Experimentally, ZnAl2S4 (Fd-3m) has a band gap of 3.42 eV (spinel). Within G0W0 with spin-orbit coupling, ZnAl2S4 in Fd-3m, #227 is found to have a calculated band gap of 3.97 eV.